H-transfer step from adsorbed CH₃O to the Rh(211) surface, CH₃O* → HCHO* + H*
functional: r2SCAN+rVV10//rev-vdW-DF2
remark: not checked against measurements; the slab's lower magnetic state isn't used
reaction energy for separately adsorbed reactants and products: -0.11 eV

C6* (chain) → CCCC* + C2* on Al/Ir-terminated IrAl(110), chain-C6: a chain of bare carbon atoms
functional: RPBE//rev-vdW-DF2
remark: not checked against measurements
reaction energy for separately adsorbed reactants and products: -0.03 eV

dissociation of adsorbed Ti(NH₂)Br₃ into adsorbed Ti(NH)Br₃ and H on the N/Ti-terminated TiN(100) surface
functional: RPBE//rev-vdW-DF2
remark: this method puts whole depositions too far uphill
reaction energy for separately adsorbed reactants and products: 0.76 eV

the reaction CH3CHCH3* → CH3CCH3* + H* on Si-terminated C49-TiSi2(021) (axes a < c < b)
functional: rev-vdW-DF2
remark: not checked against measurements
reaction energy for separately adsorbed reactants and products: 0.61 eV

SiO₂ (amorphous, Si:OH = 6:1, model formula Si₃₆O₇₅H₆), reaction Si-O + HF → Si-F + H-O of one molecule with one Si-O bond, one scissile bond of 1.64 Å selected for a low-lying transition state, with 4 O around the target Si and 2 Si around the leaving O, whose other bond is at 120° to it
functional: PBE0-D3(BJ) on r2SCAN+rVV10 geometries
remark: the same calculation in r2SCAN+rVV10 missed its lab check on reaction energies; the glass is a bond-switching model; counted from a lower form of the glass
energy of reaction from the separated gas molecule and glass, negative when energetically favored: -0.57 eV

bare (0001) face of cobalt, reaction Ru(EtCp)2 → C14H17Ru* + H* (by C-H scission; Ru(EtCp)2 = bis(ethylcyclopentadienyl)ruthenium) at a full inhibitor layer of butanethiol (bound by BuSH → C4H9S* + ½ H2; 6.1 per nm²), less one molecule per cell,, simulation cell cross-section 1.47 nm²
functional: r2SCAN+rVV10
remark: not checked against measurements
ΔEr for forming the adsorbed products from the non-interacting reactants: 0.83 eV

the reaction CHC* → C2* + H* on Hf/N-terminated HfN(100)
functional: rev-vdW-DF2
remark: not checked against measurements; the program warned about an electronic state
reaction energy for separately adsorbed reactants and products: 0.43 eV

amorphous hydrogenated silicon-rich nitride (SiN:H) with 13 atomic percent hydrogen (simulation cell Si₅₂N₅₆H₁₆), reaction Si-Si + H2O → Si-OH + H-Si of one molecule with one Si-Si bond, lowest value found among bonds of this type
functional: r2SCAN+rVV10
remark: this method missed its lab check on reaction energies; the glass is a bond-switching model
energy of reaction from the separated gas molecule and glass, negative when energetically favored: -3.05 eV

reaction Me-amd* → CH3CNCH3* + CH3N* on Al-terminated RuAl(100), Me-amd: N,N'-dimethylacetamidinate
functional: RPBE//rev-vdW-DF2
remark: not checked against measurements
reaction energy for separately adsorbed reactants and products: 0.81 eV

elementary step BHOCH(CH₂N(CH₃)₂)(CH₃)* → BOCH(CH₂N(CH₃)₂)(CH₃)* + H* on the (111) surface of nickel
functional: rev-vdW-DF2
remark: not checked against measurements
reaction energy for separately adsorbed reactants and products: -0.40 eV

otherwise H-saturated Si(001)(2×1) containing rebonded SB steps, reaction SiHCl(g) → SiHCl* (addition to dangling bonds; the Si atom bridges the two sites) at the two atoms of the upper terrace's last dimer (bare Si and bare Si), periodic surface cell, 4.73 nm²
functional: RPBE//r2SCAN+rVV10
remark: not checked against measurements
E(product) − E(separated reactants): -2.65 eV

amorphous Al2O3, reaction Al-O + HBr → Al-Br + H-O of one molecule with one Al-O bond, at one 1.91 Å bond picked as typical, with the attacked Al bonded to 5 O, and the leaving O to 4 Al at angles of 91°, 92° and 156° to the bond
functional: r2SCAN on r2SCAN+rVV10 geometries
remark: the same calculation in r2SCAN+rVV10 missed its lab check on reaction energies; a learned potential made the glass; other bonds change too; the search is unsure in glasses with a metal; the molecule falls apart with no barrier; the attacked bond doesn't fully break
energy of reaction from the separated gas molecule and glass, negative when energetically favored: 3.44 eV

the reaction SiIOH* → OH* + SiI* on Si-terminated Mo3Si(110)
functional: optB88-vdW//rev-vdW-DF2
remark: not checked against measurements
reaction energy for separately adsorbed reactants and products: 0.33 eV

reaction Mo(N(CH3)2)2(NH2)* → Mo(N(CH3)2)2* + NH2* on Mo/N-terminated β-Mo2N(001)
functional: RPBE//rev-vdW-DF2
remark: this method puts whole depositions too far uphill
reaction energy for separately adsorbed reactants and products: 0.28 eV

amorphous SiO₂ film surface with an areal OH density of 4.1/nm², reaction [C2H3O2]* + Ru(EtCp)2 → EtCp* + [C2H3O2]Ru(EtCp) (Ru(EtCp)2 = bis(ethylcyclopentadienyl)ruthenium) at a full inhibitor layer of acetic acid (bound by AcOH + OH* → C2H3O2* + H2O; 3.4 per nm²), less one molecule per cell,, simulation cell cross-section 1.45 nm²
functional: r2SCAN+rVV10
remark: not checked against measurements; one patch of a glass that a learned potential made; the slab has a lower form
ΔEr for forming the adsorbed products from the non-interacting reactants: 1.49 eV
ΔE_rxn (separated reactants → separated products): 2.83 eV

bond scission in Ta(HI)NI₂* to give TaNI₂* and HI* on the N-terminated ε-TaN(101̄1) slab
functional: RPBE//rev-vdW-DF2
remark: this method puts whole depositions too far uphill
reaction energy for separately adsorbed reactants and products: -0.55 eV